Crystal	Space group	Case	Theory	Remark	Result
wurtzite GaN	-	defect pair of a Zn-for-Ga substitution and a N-site vacancy (ZnGa–VN), net spin 0 μB at charge +2 and 1 μB at charge +1	DD-r2SCAN + one-dimensional multiphonon theory with HSE06 coupling	one charge is never the lowest (negative U); from an extrapolated curve; other routes probably dominate; such values missed their lab check badly, and real capture can be far faster	direct NMP electron capture cross section, 300 K, charge state +2 2.8e-19 cm²
InGaZnO4	P2/m	Sn on In's site next to interstitial O, with its cations ordered, on the In site with 6 O neighbours at a mean 2.19 Å, net spin 1 μB at charge 0 and 0 μB at charge -1	r2SCAN + one-dimensional multiphonon theory with HSE06 coupling	one charge is never the lowest (negative U); a lower electronic state was found; it has rearranged away from the named sites; the pair isn't bound at some charges; the carrier changes its orbital on the way; one vibration describes it poorly; such values missed their lab check badly, and real capture can be far faster	direct NMP electron capture cross section, 300 K, charge state 0 1.3e-21 cm²
4H-SiC	P63mc	B on C's site next to Mg on Si's site, on the hexagonal site of Si and the quasi-cubic site of C, net spin 1 μB at charge 0 and 0 μB at charge -1	r2SCAN + one-dimensional multiphonon theory with HSE06 coupling	one charge is never the lowest (negative U); from an extrapolated curve; near or past the s-wave limit, so it only shows fast capture; such values missed their lab check badly, and real capture can be far faster	hole capture cross-section σp at 300 K via direct multiphonon emission, defect charge q = -1 before capture 2.1e-13 cm²
rutile GeO2	P42/mnm	Cd on Ge's site, net spin 1 μB at charge -1 and 0 μB at charge -2	HISS + one-dimensional multiphonon theory with HSE06 coupling	from an extrapolated curve; other routes probably dominate; such values missed their lab check badly, and real capture can be far faster	hole capture cross-section σp at 300 K via direct multiphonon emission, defect charge q = -2 before capture 5.6e-22 cm²
hexagonal La2O3	-	Sn-for-La substitution (SnLa), net spin 0 μB at charge +1 and 1 μB at charge 0, in a metastable form at charge +1	DD-r2SCAN + one-dimensional multiphonon theory with HSE06 coupling	one charge is never the lowest (negative U); the host also self-traps holes; such values missed their lab check badly, and real capture can be far faster	hole capture cross-section σp at 300 K via direct multiphonon emission, defect charge q = 0 before capture 3.4e-24 cm²
m-HfO2	-	defect pair of a C-for-O substitution and a La-for-Hf substitution (CO–LaHf), on the O site with 4 Hf neighbours at a mean 2.20 Å, net spin 1 μB at charge 0 and 0 μB at charge -1	r2SCAN + one-dimensional multiphonon theory with HSE06 coupling	such values missed their lab check badly, and real capture can be far faster	direct NMP electron capture cross section, 300 K, charge state 0 1.3e-17 cm²
α-quartz SiO2	-	defect pair of a Zr-for-Si substitution and an O self-interstitial (Zr_Si–O_i), net spin 0 μB at charge 0 and 1 μB at charge -1	DD-r2SCAN + one-dimensional multiphonon theory with HSE06 coupling	a lower electronic state was found; other routes probably dominate; such values missed their lab check badly, and real capture can be far faster	hole capture cross-section σp at 300 K via direct multiphonon emission, defect charge q = -1 before capture 7.3e-19 cm²
beta-Ga2O3	C2/m, monoclinic	Cd-for-Ga substitution (CdGa), on the Ga site with 6 O neighbours at a mean 2.00 Å, net spin 1 μB at charge 0 and 0 μB at charge -1	DD-r2SCAN + one-dimensional multiphonon theory with HSE06 coupling	the host also self-traps holes; from an extrapolated curve; near or past the s-wave limit, so it only shows fast capture; such values missed their lab check badly, and real capture can be far faster	hole capture cross-section σp at 300 K via direct multiphonon emission, defect charge q = -1 before capture 1.3e-14 cm²
c-Si	-	defect pair of substitutional Au and substitutional S (AuSi–SSi), net spin 1 μB at charge 0 and 0 μB at charge -1	HISS + one-dimensional multiphonon theory with HSE06 coupling	such values missed their lab check badly, and real capture can be far faster	direct NMP electron capture cross section, 300 K, charge state 0 2.5e-15 cm²
cubic GaAs	-	Mo-for-Ga substitution (MoGa), net spin 1 μB at charge 0 and 0 μB at charge -1	r2SCAN + one-dimensional multiphonon theory with HSE06 coupling	the spin is unsure; one charge would lose its carrier to a band; other routes probably dominate; depends on where the coupling is taken; such values missed their lab check badly, and real capture can be far faster	direct NMP electron capture cross section, 300 K, charge state 0 1.2e-22 cm²
ordered Hf0.5Zr0.5O2	Pc, monoclinic	defect pair of a W-for-Hf substitution and a H interstitial (W_Hf–H_i), net spin 2 μB at charge +1 and 1 μB at charge 0, in a metastable form at charge 0	r2SCAN + one-dimensional multiphonon theory with HSE06 coupling	from an extrapolated curve; near or past the s-wave limit, so it only shows fast capture; such values missed their lab check badly, and real capture can be far faster	direct NMP electron capture cross section, 300 K, charge state +1 1.3e-14 cm²
antiferrodistortive SrTiO3	-	Ti-site vacancy (VTi), net spin 1 μB at charge -1 and 0 μB at charge -2, in a metastable form at charge -2	HSE06 + one-dimensional multiphonon theory	one charge is never the lowest (negative U); depends on the cell's size; may include a distortion of the host itself; from an extrapolated curve; other routes probably dominate; depends on where the coupling is taken; such values missed their lab check badly, and real capture can be far faster	hole capture cross-section σp at 300 K via direct multiphonon emission, defect charge q = -2 before capture 2.7e-17 cm²; hole capture cross-section σp at 150 K via direct multiphonon emission, defect charge q = -2 before capture 4e-17 cm²; hole capture cross-section σp at 450 K via direct multiphonon emission, defect charge q = -2 before capture 2.2e-17 cm²; hole trapping coefficient at 300 K via direct multiphonon emission, trap charge state -2 prior to capture 1.8e-10 cm³/s; apparent activation energy Eσ for hole capture at charge -2, from the cross-section near 300 K -0.01 eV
anatase TiO2	I4_1/amd, tetragonal	Fe-for-Ti substitution (FeTi), net spin 4 μB at charge 0 and 5 μB at charge -1	HSE06 + one-dimensional multiphonon theory	the host also self-traps holes; other routes probably dominate; such values missed their lab check badly, and real capture can be far faster	hole capture cross-section σp at 300 K via direct multiphonon emission, defect charge q = -1 before capture 6.6e-17 cm²; hole capture cross-section σp at 150 K via direct multiphonon emission, defect charge q = -1 before capture 1.4e-16 cm²; hole capture cross-section σp at 450 K via direct multiphonon emission, defect charge q = -1 before capture 4e-17 cm²; hole trapping coefficient at 300 K via direct multiphonon emission, trap charge state -1 prior to capture 6.3e-10 cm³/s; apparent activation energy Eσ for hole capture at charge -1, from the cross-section near 300 K -0.03 eV
β-Si3N4	P63/m	Mg on Si's site next to Si on N's site, on the N site with 3 Si neighbours at a mean 1.73 Å, net spin 0 μB at charge +1 and 1 μB at charge 0	r2SCAN + one-dimensional multiphonon theory with HSE06 coupling	other routes probably dominate; such values missed their lab check badly, and real capture can be far faster	direct NMP electron capture cross section, 300 K, charge state +1 2.5e-20 cm²; hole capture cross-section σp at 300 K via direct multiphonon emission, defect charge q = 0 before capture 2.9e-21 cm²
α-aluminum oxide	-	bismuth-on-aluminum substitution, overall spin moment 1 μB when the defect charge is -1, 0 μB when it is -2	r2SCAN + one-dimensional multiphonon theory with HSE06 coupling	such values missed their lab check badly, and real capture can be far faster	direct NMP electron capture cross section, 300 K, charge state -1 1.3e-19 cm²
h-BN	P63/mmc	C on B's site, net spin 0 μB at charge +1 and 1 μB at charge 0	HSE06 + one-dimensional multiphonon theory	other routes probably dominate; such values missed their lab check badly, and real capture can be far faster	direct NMP electron capture cross section, 300 K, charge state +1 2.1e-18 cm²; direct NMP electron capture cross section, 150 K, charge state +1 3.9e-18 cm²; direct NMP electron capture cross section, 450 K, charge state +1 1.6e-18 cm²; nonradiative electron capture coefficient at 300 K, direct multiphonon emission, for a center initially in charge state +1 2.2e-11 cm³/s; activation energy of the electron capture cross-section near 300 K, charge state +1 -0.02 eV